r2SCAN ΔSCF on r2SCAN+rVV10 geometries run on amorphous SiO2 with a surface OH density of 4.1 nm⁻², surface O atom (bonded to H and Si, and to Ti of the adsorbate; donating an H bond to O; 0.6 Å below the adsorbate-free surface's top heavy atom) beside intact adsorbed TiF4, coverage 0.69 × 10¹⁴ cm⁻² (remark: its lab check passed, but had no case like this; one small patch, and a learned potential made the glass; the surface is metastable, as it has a lower form) finished: core-level O 1s binding energy (from the vacuum level of the adsorbate-free surface, calibrated to one measured line) = 538.56 eV, core-level O 1s binding-energy shift (relative to the substrate's own line) = 0.35 eV, initial-state part of the O 1s shift (relative to the substrate's own line) = 0.06 eV, final-state (screening) part of the O 1s shift (relative to the substrate's own line) = 0.29 eV
r2SCAN ΔSCF on r2SCAN+rVV10 geometries run on gaseous tris(acetylacetonato)gallium (Ga(acac)3), O atom (bonded to C and Ga; one of 6 alike), isolated, in vacuum (remark: its lab check passed, but lacked some of these elements) finished: core-level O 1s binding energy (from the vacuum level, calibrated to one measured line) = 536.80 eV, core-level O 1s binding-energy shift (relative to O bonded to 2 H in gaseous H2O) = -3.09 eV, initial-state part of the O 1s shift (relative to O bonded to 2 H in gaseous H2O) = -0.46 eV, final-state (screening) part of the O 1s shift (relative to O bonded to 2 H in gaseous H2O) = -2.63 eV